Within PBEsol + a Boltzmann size-effect model, WPt2 in Immm (averaged over orientations, single crystal with fully diffuse surfaces) (remark: not checked against measurements; its bulk resistivity comes from a calculation that missed its lab check) is found to have a square-wire resistivity at 295 K and 5 nm linewidth of 44.5 μΩ·cm, a square-wire resistivity at 295 K and 10 nm linewidth of 31.7 μΩ·cm, a square-wire resistivity at 295 K and 20 nm linewidth of 25.2 μΩ·cm and a square-wire resistivity at 295 K and 50 nm linewidth of 21.5 μΩ·cm.
Within DFT (r2SCAN), a Ga atom (bonded to 4 O; 3.48 Å from the defect) at an O vacancy (charge 0; the missing O was bonded to 2 Ga and 1 Zn; nearest metals Ga at 1.2 Å, Ga at 1.7 Å, Zn at 2.7 Å, Ga at 3.1 Å and Zn at 3.3 Å) in amorphous Ga-Zn oxide (Ga:Zn = 1:1) (remark: not checked against measurements; a learned potential made the glass; with the core hole its sign may differ) is found to have an initial-state Ga 1s core-level binding energy shift relative to the Ga average in the defect-free film of -0.26 eV and a ΔEB(Ga 1s, initial state) with respect to the same site in the defect-free cell of 0.14 eV.
The reaction Si-O + CH3OH → Si-OCH3 + H-O of one molecule with one Si-O bond in porous carbon-doped oxide (SiCOH) with a methyl-to-silicon ratio of 2:3 (Si27C18O45H54 supercell) (at one 1.61 Å bond picked as typical, with the attacked Si bonded to 4 O, and the leaving O to 2 Si at an angle of 143° to the bond) was studied in r2SCAN+rVV10 (remark: the glass is a bond-switching model; the highest of 2 saddles), where its calculated zone-center band gap of the transition-state supercell equals 5.43 eV.
Within r2SCAN+rVV10, the band of the torsion of OH bonded to Si (the lower in wavenumber of 2 such; one mode per cell) at the reacting site after the step O-Ru(C5H5)(CO)2* + H2O → O-Ru(OH)(CO)2* + CpH (earlier: RuCpEt(CO)2 binds at O-H and loses Et as C2H6) on Q³ α-cristobalite SiO2(101) surface (4.9 SiOH nm⁻²) (1.6 nm² cell) (remark: not checked against measurements; the product may have lower forms; less sure, as it couples to atoms that were held) is found to have an infrared band strength per cell for out-of-plane polarisation of 0.9 km/mol.
Within r2SCAN+rVV10//rev-vdW-DF2, (CH3)2NNH2* → N(CH3)2* + NH2* on CH2CHCHCH2/Ru(0001) (CH2CHCHCH2 precoverage = 2.0 nm⁻²) (1.02 nm² cell) (remark: the same calculation in rev-vdW-DF2 missed its lab check on clean surfaces' barriers) is found to have a transition-state energy relative to the adsorbed reactant of 0.36 eV and a coverage-induced shift of the transition-state energy from its clean-surface value, both relative to the gas phase of 0.64 eV.
Within r2SCAN on HSE06 geometries, a Sn-for-La substitution in A-lanthanum(III) oxide (charge 0, spin 1/2, about C3v symmetry, nucleus: Sn with 4 O at 2.09 to 2.10 Å, part of the defect and with the most spin) (remark: this charge is never the stable one; the isotropic part lacks core polarization) is found to have a Fermi contact term of the ¹¹⁹Sn hyperfine interaction of -14081 MHz and an anisotropic part (A∥ − a)/2 of the ¹¹⁹Sn hyperfine interaction of -206 MHz.
the aqueous cleavage of the Si-O bond of SiF-O at a corner of the prism Si6O9, on the edge between its two triangles, whose other corners bear H (a cluster model of SiO2) by water (3 further explicit waters, in pure water, associative path) was studied in PBE0-D3(BJ)/SMD//B3LYP-D4 (remark: this method missed its lab check), where its Gibbs free energy of the reactant complex relative to the separated reactants at 25 °C equals 20.5 kJ/mol, its ΔG of TS1 for Si-O bond formation at 25 °C with respect to the separate reactants equals 41.9 kJ/mol, its Gibbs free energy of the first intermediate (adduct) relative to the separated reactants at 25 °C equals 32.6 kJ/mol, its TS2 free energy referenced to the free reactants (H-transfer step, T = 25 °C) equals 47.0 kJ/mol, its G_rel of intermediate 2 (adduct, 25 °C, reference: reactants at infinite separation) equals 37.8 kJ/mol and its G(TS3, 2 H transfers) − ΣG(isolated reactants) at 25 °C equals 60.2 kJ/mol.
A K-for-Si substitution in tetragonal zirconium(IV) silicate in I4_1/amd was studied in r2SCAN with HSE06 band edges, where its highest stable charge state equals 2 e and its lower limit of the stable charge states equals -3 e.
NH2 adsorbed on the Mo(321) surface precovered with 14.4 × 10^14 NH/cm² (1.11 nm² cell) was studied in rev-vdW-DF2 (remark: the search may have missed a lower arrangement of the layer), where its net atoms-in-molecules (AIM) charge of the adsorbate equals -0.47 e, its work-function difference between the surface with and without the adsorbate equals -0.33 eV and its highest harmonic vibrational frequency of the adsorbate equals 3435 cm^-1.
Within r2SCAN + T-matrix and Boltzmann transport, a Mg interstitial defect in zinc-blende aluminum monophosphide in F-43m (charge +2, no free-carrier scattering) (remark: this method missed its lab check on dopants that give free carriers; the defect's scattering is probably a little low) is found to have a defect concentration at which κ_latt(300 K) is 10% below its defect-free value of 1.1e+19 per cm³ and a defect concentration at which κ_latt(300 K) is 50% below its defect-free value of 1.8e+20 per cm³.
Within hybrid DFT (HSE06), P on C's site next to Sc on Si's site in 4H-SiC in P63mc (4H polytype, charge +1, spin 1/2, on the quasi-cubic site of C and the quasi-cubic site of Si, about Cs symmetry, nucleus: C with 3 Si at 1.83 to 1.85 Å and 1 Sc at 2.07 Å, 3.68 Å from the atom with the most spin, mean of 2 alike) is found to have a Voronoi spin population of the atom of 0.018 electrons, a spin-up minus spin-down s occupation in the atom's PAW sphere of 0.001 electrons and an integrated p spin density inside the atomic PAW sphere of 0.010 electrons.
A Be interstitial defect paired with a Li-for-Ga substitution in alpha-gallium mononitride (charge +1, spin 1/2, about Cs symmetry, nucleus: Be with 3 N at 1.62 to 1.75 Å and 1 Li at 1.93 Å, part of the defect, 3.0 Å from the atom with the most spin) was studied in hybrid DFT (HSE06), where its ⁹Be hyperfine tensor principal value of least absolute size equals -0.37 MHz, its intermediate-magnitude principal ⁹Be hyperfine value equals 0.55 MHz and its principal ⁹Be hyperfine coupling largest in magnitude equals 0.63 MHz.
Within r2SCAN+rVV10, zinc blende GaN co-doped with 12.5% Li and 25% Zr on the cation sites (stress-free, one quasi-random Ga30Zr12Li6N48 cell) is found to have a CN_eff(N) of 3.9 and an average first-shell bond length of N of 1.994 Å.
An O atom (bonded to 3 Ga; 3.15 Å from the defect) at interstitial H (charge -1; as a hydroxyl; nearest metals Ga at 2.3 Å, Ga at 2.8 Å, Ga at 2.8 Å, Ga at 2.8 Å and Ga at 3.2 Å) in a-In-Ga-O (cation ratio In:Ga = 1:5) was studied in LAK on r2SCAN geometries (remark: such values missed their lab check; a learned potential made the glass; the structure isn't a minimum in HSE06; metals trap two of the electrons, and in HSE06 such forms are almost never as stable as charge +1; the sign means little, as η is near 1), where its nuclear quadrupole coupling constant C_Q of ¹⁷O equals 3.11 MHz.
Within detailed balance with unit sticking on RPBE//rev-vdW-DF2, adsorbed Al(CH3)Cl2 on Al/Ru-terminated RuAl(110) (remark: the same calculation in rev-vdW-DF2 missed its lab check on binding energies) is found to have a log10 of the thermal desorption rate constant k_des in s⁻¹ at 200 °C of 6.6, a log10 of the thermal desorption rate constant k_des in s⁻¹ at 300 °C of 8.4 and a log10 of the thermal desorption rate constant k_des in s⁻¹ at 400 °C of 9.6.
An N atom (in C4H13N2Si; bonded to 2 C and Si) of the adsorbed product of the step SiH(NMe2)3 → SiH(NMe2)2* + NMe2* on bare TiN(100) surface (coverage 0.86 per nm²) was studied in r2SCAN on r2SCAN+rVV10 geometries (remark: the program warned about the relaxation's electronic state; the product may have lower forms; the hole is probably overscreened in this small cell), where its final-state partial charge on N from Bader analysis, including the charge of the core hole equals -1.31 e and its gain in QTAIM electron population of the adsorbate due to the core hole (exaggerates the charge transfer) equals 0.54.